First-principles data

formula & space group & system & theory & integrated spin density summed over all C sites [electrons] & integrated spin density summed over all Cr sites [electrons] \\
\hline
C & Fd-3m & Cr on C's site, charge -1, spin 1/2, about D2d symmetry & PBEsol on HSE06 geometries & 0.09 & 0.91 \\